compound	symmetry	theory	density [g/cm³]	energy above competing phases [meV/atom]	cohesive energy [eV/atom]
BrCsI2Sn	Pnma	r2SCAN+rVV10	4.51	12	2.88
Cu3PaS4	P-43m	r2SCAN meta-GGA	4.87	388	4.28